Computed values

Crystal & Case & Theory & Remark & Result \\
\hline
SrO-terminated, hydroxylated and reconstructed tetragonal SrTiO3(001) surface with two-Sr-bridging OH and lattice OH, after uptake of 6.6 HCl per nm² & 1.21 nm² supercell & r²SCAN+rVV10 & a rebuilt layer, which a real surface needn't reach & average Bader charge, before surface modification, on surface Sr atoms that receive 1 added Cl 1.63 e; mean QTAIM (Bader) atomic charge of surface Sr in the modified surface, 1 added Cl attached 1.64 e; initial mean bond distance to back-bonded O neighbors, intact bonds, for surface Sr that takes up 1 added Cl 2.610 Å; mean Sr–O back-bond length after modification, intact back bonds of surface Sr bonded to 1 added Cl 2.671 Å \\
amorphous InGaZnO4 generated with a cooling rate of 3 K/ps & metal with a share of the trapped electrons at an O vacancy holding one H (charge -1; with two electrons trapped on metals) & LAK ΔSCF on r²SCAN geometries & not checked against measurements; a learned potential made the glass; without the cell's charged background, about 0.2 eV higher per unit of positive charge; some sites may ionize in a larger cell; some sites include a lasting rearrangement of the glass; most sites are probably less stable than at charge +1 & In 3d XPS binding-energy shift from the element's average in the defect-free film (mean over the 6 sites 3-fold coordinated by O) -0.27 eV; In 3d XPS binding-energy shift from the element's average in the defect-free film (mean over the 6 sites 4-fold coordinated by O) -0.43 eV; In 3d XPS binding-energy shift from the element's average in the defect-free film (mean over the 6 sites 5-fold coordinated by O) -0.42 eV \\
bare (100)-oriented copper surface & P atom (bonded to 3 H, and to Cu of the surface) of intact adsorbed PH3, adsorption density 0.99 nm⁻² & RPBE ΔSCF on r²SCAN+rVV10 geometries & not checked against measurements & E_B(P 2p3/2) + Φ(adsorbate-free surface) − E_B(P 2p3/2 of P bonded to 3 H in gas-phase PH3) -1.61 eV \\
unsupported (001) nanosheet comprising 6 cationic layers of orthorhombic Pca21-Hf0.5Zr0.5O2 & c polar axis, Hf and Zr ordered in alternate planes, 1×2 lateral cell, 2 pairs of OH⁻ (positive face) and H⁺ (negative face), 2 La at Hf sites plus 1 O vacancy per 53 Å² cell, dopants in the innermost layers & PBEsol on r²SCAN+rVV10 geometries & not checked against measurements; includes a rearrangement of a face; sensitive to the arrangement of H; its sign can depend on which middle layer the dopants took & change in vacuum-level offset upon doping (positive-polarization face minus negative-polarization face) -1.17 eV \\